Rh₂CoNi₂Al₅ [C2/m, monoclinic], (100) slab, 5.9 Å thick by PW91 (remark: doubtful: it includes the strain energy of another functional's geometry) → surface energy 1.92 J/m2